{"compound": "rutile SnO2", "space_group": "P42/mnm", "system": "W on Sn's site, in its lowest form at each charge", "method": "hybrid DFT (HSE06)", "remark": "not checked against measurements", "relaxation volume (charge +2, Fermi level at the valence band top) [Å³]": -4.0, "relaxation volume (charge +2, Fermi level at the conduction band bottom) [Å³]": 13.7, "slope of the formation energy with tensile biaxial strain in the (001) plane (charge +2, Fermi level at the valence band top) [meV/%]": 56, "slope of the formation energy with tensile strain under uniaxial stress along [100] (charge +2, Fermi level at the valence band top) [meV/%]": 12}
{"compound": "SiH3N(CH3)2 adspecies on the Si-terminated (011) surface of IrSi (cell axes b < a < c)", "method": "r2SCAN+rVV10//rev-vdW-DF2", "remark": "the same calculation in rev-vdW-DF2 missed its lab check; a pose with a barely broken bond is lower; some starts fell apart, so it may be short-lived", "adsorption energy (negative if bound) [eV]": -1.75, "formation energy (against CH4(g), NH3(g), SiH4(g) and H2(g)) [eV]": 0.11}
{"compound": "amorphous ternary oxide containing indium and gallium in a mole ratio of 1 to 5", "system": "O atom (bonded to 3 Ga; 3.00 Å from the defect) at an O vacancy (charge +2; the missing O was bonded to 1 In and 3 Ga; nearest metals In at 2.0 Å, Ga at 2.2 Å, Ga at 2.4 Å, Ga at 2.8 Å and Ga at 3.3 Å)", "method": "DFT (r2SCAN)", "remark": "such values missed their lab check; a learned potential made the glass; includes a lasting rearrangement of the glass", "quadrupole coupling C_Q of ¹⁷O [MHz]": 5.62, "field-gradient asymmetry η": 0.59}
{"compound": "hexagonal boron nitride", "system": "V_B–V_N center, defect charge 0, lattice constants taken from experiment", "method": "DFT (r2SCAN)", "remark": "such values missed their lab check, which had only other elements", "initial-state B 1s binding-energy shift from the perfect crystal (one atom 1.8 Å from the defect's centre, the lower in value of 2 sorts there) [eV]": 0.17, "initial-state B 1s binding-energy shift from the perfect crystal (one atom 1.8 Å from the defect's centre, the higher in value of 2 sorts there) [eV]": 0.26, "initial-state B 1s binding-energy shift from the perfect crystal (one atom 2.3 Å from the defect's centre, the lower in value of 2 sorts there) [eV]": 1.08, "initial-state B 1s binding-energy shift from the perfect crystal (one atom 2.3 Å from the defect's centre, the higher in value of 2 sorts there) [eV]": 1.16, "initial-state B 1s binding-energy shift from the perfect crystal (mean over 2 atoms 3.2 Å from the defect's centre) [eV]": -0.23, "initial-state B 1s binding-energy shift from the perfect crystal (mean over 2 atoms 3.4 Å from the defect's centre) [eV]": -0.07}
{"compound": "gaseous (CH2SiH2)2", "system": "name: 1,3-disilacyclobutane", "method": "ωB97M-V//ωB97X-D3(BJ)", "change in the cation's energy on relaxing from the neutral's geometry [eV]": -0.60}
{"compound": "saddle point for the gas-phase SiH3N(CH3)2 + BCl3 → SiH2ClN(CH3)2 + BHCl2 ligand-exchange reaction", "system": "reaction path with 2S+1 = 1", "method": "ωB97X-D3(BJ)", "magnitude of the imaginary frequency [cm-1]": 163, "Si-B distance (additional bond between the two reactants) [Å]": 2.52, "Si-B Mayer bond order (additional bond between the two reactants)": 0.14, "total Hirshfeld charge on the first reactant's atoms [e]": 0.25}
{"compound": "clean TiN(100) surface", "system": "tricarbonyl(trimethylenemethane)ruthenium adsorbed on a full inhibitor layer of butyltrihydroxysilane (bound by Si(nBu)(OH)3 → SiC4H11O3* + ½ H2; 5.6 per nm²), 1.78 nm² slab cell, gas phase at 10 Pa", "method": "transition-state theory on rev-vdW-DF2//r2SCAN+rVV10", "remark": "not checked against measurements; its electronic state is in doubt; with estimated vibrations", "log10 of the equilibrium fractional coverage by the intact molecule, ignoring reactions (250 °C)": -11.4}
{"compound": "an isolated pair of neutral Zr and I atoms", "system": "lowest electronic state found, relative to the separate atoms", "method": "scalar-relativistic PBE0", "remark": "not checked against measurements", "interaction energy (0.35 Å apart) [eV]": 8299.3, "interaction energy (0.4 Å apart) [eV]": 5691.2, "interaction energy (0.45 Å apart) [eV]": 4077.2, "interaction energy (0.5 Å apart) [eV]": 3032.6, "interaction energy (0.6 Å apart) [eV]": 1755.6, "interaction energy (0.7 Å apart) [eV]": 1029.7}
{"compound": "Ta2O5 glass", "system": "reaction Ta-O + H2O → Ta-OH + H-O of one molecule with one Ta-O bond, at a typical 2.07 Å bond making Ta–O–Ta angles of 106° and 106°, target Ta bonded to 6 O, leaving O to 3 Ta", "method": "r2SCAN+rVV10", "remark": "barely checked against measurements; a learned potential made the glass; other bonds change too; probably about 0.2 eV too low, to judge by coupled cluster on molecules; the search is unsure in glasses with a metal; the attacked bond doesn't fully break", "transition-state energy (relative to the free gas and the empty glass) [eV]": 1.04, "activation barrier (from the molecule's lowest state beside the bond) [eV]": 0.94}
{"compound": "reaction NHNH* → 2 NH* on Mo/N-terminated β-Mo2N(001)", "method": "harmonic transition-state theory on r2SCAN+rVV10//rev-vdW-DF2", "remark": "the same calculation in rev-vdW-DF2 missed its lab check on barriers", "log10 of the forward rate constant in s⁻¹ (200 °C)": 1.6, "log10 of the forward rate constant in s⁻¹ (300 °C)": 3.8, "log10 of the forward rate constant in s⁻¹ (400 °C)": 5.3, "log10 of the backward rate constant in s⁻¹ (300 °C, per site at unit coverages)": -8.9, "log10 of the reaction probability per collision from the gas (300 °C)": 0.0}
{"compound": "wurtzite AlN", "space_group": "P63mc", "system": "Mg on Al's site, charge -1, no free-carrier scattering, 1e20 defects/cm³", "method": "PBEsol (partly with r2SCAN force constants) + T-matrix and Boltzmann transport", "remark": "the same calculation in r2SCAN missed its lab check on dopants that give free carriers", "mean phonon-defect scattering rate from the mass change alone (2 THz) [ns⁻¹]": 0.0013, "mean phonon-defect scattering rate from the mass change alone (3 THz) [ns⁻¹]": 0.0068, "mean phonon-defect scattering rate from the mass change alone (4 THz) [ns⁻¹]": 0.023, "mean phonon-defect scattering rate from the mass change alone (6 THz) [ns⁻¹]": 0.17, "mean phonon-defect scattering rate from the mass change alone (8 THz) [ns⁻¹]": 0.94, "mean phonon-defect scattering rate from the mass change alone (12 THz) [ns⁻¹]": 1.7}
{"compound": "a-InGaZnO (In:Ga:Zn = 5:1:3)", "system": "Ga atom (bonded to 5 O; 2.50 Å from the defect) at an O vacancy (charge +2; the missing O was bonded to 3 In and 1 Ga; nearest metals In at 2.3 Å, In at 2.3 Å, Ga at 2.5 Å, In at 2.6 Å and In at 3.4 Å)", "method": "DFT (r2SCAN)", "remark": "such values missed their lab check; a learned potential made the glass", "quadrupole coupling C_Q of ⁷¹Ga [MHz]": 18.5, "field-gradient asymmetry η": 0.80}
{"compound": "bare W(110)", "system": "reaction Hf(NEtMe)4 → C12H31HfN4* + H* (by C-H scission; Hf(NEtMe)4 = tetrakis(ethylmethylamido)hafnium) at a full inhibitor layer of acetic acid (bound by AcOH → C2H3O2* + ½ H2; 7.4 per nm²), less one molecule per cell,, 1.48 nm² cell", "method": "r2SCAN+rVV10", "remark": "not checked against measurements", "reaction energy (from the separated reactants to the adsorbed products) [eV]": 0.79}
{"compound": "elemental silicon-I", "system": "point defect Rh_i, charge 0, spin 1/2, about C2v symmetry, nucleus: Rh with 10 Si at 2.41 to 2.89 Å, part of the defect and with the most spin", "method": "hybrid DFT (HSE06)", "remark": "sensitive to the k-mesh", "net spin on the atom (in its Voronoi cell) [electrons]": 0.487, "net s spin on the atom (in its PAW sphere) [electrons]": 0.001, "net p spin on the atom (in its PAW sphere) [electrons]": -0.001, "net d spin on the atom (in its PAW sphere) [electrons]": 0.482}
{"compound": "monoclinic HfO2", "space_group": "P21/c", "system": "interstitial Ta, charge 0, spin 1/2, about C1 symmetry, nucleus: Hf with 7 O at 2.02 to 2.23 Å, 3.35 Å from the atom with the most spin", "method": "r2SCAN on HSE06 geometries", "remark": "hardly checked against measurements for such a metal; the orbital term is left out, and may be large; the isotropic part lacks core polarization", "isotropic ¹⁷⁷Hf hyperfine coupling a [MHz]": 7.76, "axial ¹⁷⁷Hf hyperfine coupling b (A∥ = a + 2b) [MHz]": 0.20}
{"compound": "amorphous SiC:H dielectric whose H atomic fraction is 42% (represented by Si40C44H60)", "system": "one N2 molecule, at the bottleneck found in one amorphous cell, encircled by 9 Si and 9 C atoms, centered 1.45 Å from the closest unperturbed network atom, N and H making the closest contact at 1.95 Å", "method": "rev-vdW-DF2 on r2SCAN+rVV10 geometries", "remark": "not checked against measurements; the glass is a bond-switching model", "barrier to permeation (highest point of the easiest path through the glass, relative to the free gas) [eV]": 2.09, "barrier to diffusion (highest point of the easiest path through the glass, relative to the lowest site) [eV]": 2.00}
{"compound": "C", "space_group": "Fd-3m", "system": "interstitial Cl, charge +1, no free-carrier scattering, 1e20 defects/cm³", "method": "HSE06 (partly with r2SCAN force constants) + T-matrix and Boltzmann transport", "remark": "the same calculation in r2SCAN missed its lab check on dopants that give free carriers; from a small supercell, whose images affect the defect strongly", "lattice thermal conductivity at 200 K [W/(m K)]": 1070, "lattice thermal conductivity at 400 K [W/(m K)]": 469, "lattice thermal conductivity at 600 K [W/(m K)]": 398}
{"compound": "F at the position of one O atom in amorphous HfO2 between Ru(0001) electrodes", "system": "3.0 Å from the electrode's outer plane at interface 1, in the amorphous HfO2, at a site bonded to 3 Hf + 1 Ru, 10.5×10¹³ per cm²", "method": "hybrid DFT (HSE06)", "remark": "one site in one model; the defect moves or rebonds away from this site; includes another atom's leaving its site; includes a wider rearrangement of the stack; run without spin; not checked against measurements", "formation energy at the electrode's Fermi level (against F2 molecules and O2 molecules) [eV]": -0.79}
{"compound": "bare Ru(0001) against SiOCH (modelled by methylated amorphous SiO2 with 2.8 Si-CH3 and 1.4 OH per nm²)", "system": "initial uptake of (1,3-cyclohexadiene)(p-cymene)ruthenium after the inhibitor acetic acid (100 Pa; a full layer wherever it stays), partial pressure of the precursor: 10 Pa", "method": "transition-state theory on r2SCAN+rVV10 (no better than guessing on published processes)", "remark": "this method missed its lab check on sticking probabilities; first steps on ideal surfaces, not a film's selectivity; one patch of a glass that a learned potential made; the slab may have a lower form; this approach missed its lab check on selectivity; uptake on Ru(0001) is rough; uptake on SiOCH is rough", "log10 of the uptake rate on Ru(0001) over that on SiOCH (150 °C)": -17.1, "log10 of the uptake rate on Ru(0001) over that on SiOCH (250 °C)": -13.0}
{"compound": "Nb(110) with a terrace F coverage of 7.3 nm⁻²", "system": "etch step *NbF3 + *F → NbF4(g) (the Nb is an adatom, and takes F from the terrace), lateral cell area of 1.23 nm²", "method": "RPBE//r2SCAN+rVV10", "remark": "not checked against measurements; the open-shell product is less sure; the saddle may be that of another motion", "overall barrier (largest rise from any state to a later one, desorption included) [eV]": 1.61}
{"compound": "amidinate ligand loss from adsorbed Al(iPr-amd)Cl2 to give AlCl2* and iPr-amd* on the mixed Al–Ni termination of NiAl(110)", "system": "iPr-amd: N,N'-diisopropylacetamidinate", "method": "optB88-vdW//rev-vdW-DF2", "remark": "the same calculation in rev-vdW-DF2 missed its lab check", "activation barrier from the adsorbed reactant [eV]": 0.47, "energy of the transition state relative to the gas-phase reactant [eV]": -0.87}
{"compound": "B + Co system (two neutral atoms in free space)", "system": "sign convention: + for a positive Co end, state: lowest found", "method": "scalar-relativistic r2SCAN", "dipole moment (1.4 Å apart) [D]": 1.24}
{"compound": "gas-phase dissociative ionization e⁻ + IrCp(C2Me2) → IrCp + MeC≡CMe⁺ + 2 e⁻", "system": "C2Me2: 2-butyne", "method": "r2SCAN-D4//ωB97X-D3(BJ)", "remark": "not checked against measurements", "thermochemical threshold energy at 0 K [eV]": 13.45}
{"compound": "brookite TiO2 with 4 Ge for Ti in 8 formula units", "system": "one quasi-random cell, stress-free, space group P1", "method": "HSE06 on r2SCAN+rVV10 geometries", "remark": "not checked against measurements; the brookite cell's phonons weren't tested", "computed band gap [eV]": 4.24}